Q: What does r2SCAN ΔSCF on r2SCAN+rVV10 geometries give for a C atom (in C5H9O2; bonded to 3 H and C; one of 3 alike) of reacted tBuCOOH (split into C5H9O2 (on Hf) and H (on O)) on hydroxylated (-111) surface of monoclinic HfO2 with 2.3 terminal and 2.3 bridging OH groups per nm² (adsorbate coverage of 0.76 per nm²) (remark: its lab check passed, but had no case like this; other products may be lower)?
A: The C 1s core-level binding energy (CLBE, from the surface's pre-adsorption vacuum level, aligned to one measured peak) is 290.02 eV.

Q: What does harmonic transition-state theory on r2SCAN+rVV10//rev-vdW-DF2 give for SiHCl* dissociation to SiH* + Cl* on the CoSi(100) surface exposing both Co and Si (remark: the same calculation in rev-vdW-DF2 missed its lab check on barriers; the slab's lower magnetic state isn't used)?
A: The base-10 logarithm of the forward reaction rate constant in s⁻¹ at 200 °C is 10.5, the base-10 logarithm of the forward reaction rate constant in s⁻¹ at 300 °C is 10.9, the base-10 logarithm of the forward reaction rate constant in s⁻¹ at 400 °C is 11.1 and the log₁₀(k_−1/s⁻¹), reverse step, per site with θ = 1 for each reacting adsorbate, T = 300 °C is 11.8.

Q: What does r2SCAN + T-matrix and Boltzmann transport give for V_O in rutile SnO2 (direction-averaged, q = +2, n_def = 1e20 cm⁻³, carrier-phonon scattering not included) (remark: this method missed its lab check on dopants that give free carriers; the defect's scattering is probably a little low; a lower structure may have been missed; this charge state may not be the stable one)?
A: The phononic thermal conductivity k_ph at 200 K is 49.3 W/m·K, the phononic thermal conductivity k_ph at 400 K is 25.9 W/m·K and the phononic thermal conductivity k_ph at 600 K is 17.6 W/m·K.

Task: estimate the r2SCAN+rVV10//rev-vdW-DF2 result for SiCH3 adsorbed at the Ru/Si-terminated (110) face of CsCl-type RuSi (remark: the same calculation in rev-vdW-DF2 missed its lab check).
Answer: formation energy w.r.t. CH4(g) + SiH4(g) + H2(g) -0.44 eV

Task: estimate the DFT-LDA result for anatase TiO2:La,Cl (2 La replacing Ti, 2 Cl replacing O, 8-formula-unit cell) (energetically most favorable arrangement found, stress-free (P-1), referred to the ideal anatase cell with a ≤ b) (remark: the same calculation in PBEsol on the r2SCAN+rVV10 structure missed its lab check; the anatase cell is probably only metastable; the anatase cell is partly reconstructed).
Answer: ε_∞,aa 5.24, bb component of the electronic dielectric tensor 5.08 and optical permittivity ε_∞ along c 5.22

Task: estimate the ωB97M-V//ωB97X-D3(BJ) result for dissociative electron ionisation of isolated Fe(CO)2 (products: Fe(CO), CO⁺, 2 e⁻) (remark: not checked against measurements; a ground state's spin is unsure).
Answer: 0 K thermochemical threshold energy 15.67 eV

Task: estimate the HSE06-D3(BJ) result for the band of the symmetric N-H stretch of NH2 bonded to Hf and Si (one mode per cell) at the reacting site after the step N-H* + HfCl4 → N-HfCl3* + HCl on α-cristobalite SiO2(101) surface with 4.9 NH2/nm² (simulation cell of 1.6 nm²) (remark: not checked against measurements; one of several forms of this termination; the product may have lower forms).
Answer: integrated IR absorption intensity per cell, polarised along the surface normal 2.0 km/mol

Q: What does r2SCAN+rVV10 give for SF6 adsorbed on 4H-SiC(0001), with one OH on each top Si atom (coverage 1.02 per nm², intact) (remark: an idealized termination)?
A: The adsorbate net charge from Bader analysis is -0.01 e and the vacuum level shift upon adsorption is -0.03 eV.

Task: estimate the HSE06 on r2SCAN geometries result for an O atom (bonded to 1 In and 2 Ga; 3.95 Å from the defect) at an O vacancy holding two H (charge +2; as one H on metal and a hydroxyl; the missing O was bonded to 1 In and 3 Ga; nearest metals Ga at 1.9 Å, Ga at 2.2 Å, Ga at 2.3 Å, In at 2.5 Å and Ga at 3.6 Å) in a-In-Ga-O (cation ratio In:Ga = 1:5) (remark: such values missed their lab check; a learned potential made the glass).
Answer: ¹⁷O quadrupole coupling C_Q (eQV_zz/h) 4.30 MHz

Task: estimate the DFT (PBEsol) result for HfO2:Ti (Pca2₁, Ti on 25% of cation sites) (σ = 0, single SQS configuration, Hf24Ti8O64).
Answer: mean static dielectric constant at fixed strain 31.7, κ along the long axis a (static, fixed strain) 27.1, b-axis static k value at fixed strain 36.6 and ε_cc(0) at fixed strain, c being the polar axis 31.3

Task: estimate the PBE0-D3(BJ)//ωB97X-D3(BJ) result for the gas-phase ion-pair formation e⁻ + Zr(NHMe)4 → Zr(NHMe)3⁺ + NHMe⁻ + e⁻ (remark: not checked against measurements).
Answer: 0 K thermochemical threshold energy 8.84 eV

Task: estimate the r2SCAN+rVV10 result for a Ge atom (in GeH; bonded to H, and to 3 Co of the surface) of reacted GeH4 (split into GeH (on Co) and 3 × H (on Co)) on adsorbate-free Co(0001) (adsorbate coverage of 1.19 per nm²) (remark: other products may be lower).
Answer: bonded Ge–H distance 1.53 Å, shortest adsorbate–surface Ge–Co distance 2.28 Å, maximum Ge–Co bond distance to the substrate 2.30 Å and height h above the top non-H atom of the adsorbate-free slab 1.9 Å